First-principles data

crystal & symmetry & system & method & cubic forces at classical thermal displacements percent of harmonic & four phonon percent of heat carrying phonons scattering & tunnelling percent of conductivity \\
\hline
Mg2TeS & R3m & at 300 K & r²SCAN+rVV10 & 21 & 14 & 1 \\
F$_2$Mg$_5$O$_8$Si$_2$ & P2$_1$/c & T/K = 600 & r2SCAN & 20 & 8 & 21 \\